DFT results

At the ωB97M(2) with measured sublimation enthalpies and rev-vdW-DF2's formation energy of the solid level, the net ALD reaction MoCl5(g) + 13/2 SiH2Cl2(g) → MoSi2(s) + 13/2 H2(g) + 9/2 SiCl4(g) (remark: the same calculation in ωB97M-V missed its lab check) shows a reaction enthalpy at 298 K of -6.39 eV.
At the ωB97M(2) with measured sublimation enthalpies and rev-vdW-DF2's formation energy of the solid level, the reaction Ru(tmm)(CO)3(g) + 6 AlH3(N(CH3)3)(g) → RuAl6(s) + CH3C(CH2)CH3(g) + 6 N(CH3)3(g) + 3 CO(g) + 8 H2(g) (tmm: trimethylenemethane) (remark: the same calculation in ωB97M-V missed its lab check) shows a reaction enthalpy at 298 K of -0.37 eV.
According to ωB97M-V with measured sublimation enthalpies, the reaction MoOF4(g) + 3 CO(g) → Mo(s) + 2 CF2O(g) + CO2(g) (remark: this method missed its lab check) has a reaction enthalpy at 298 K of -0.12 eV.
According to CCSD(T) with measured sublimation enthalpies, the reaction IrF6(g) + 3 H2O(g) → Ir(s) + 3/2 O2(g) + 6 HF(g) has a reaction enthalpy at 298 K of -0.26 eV.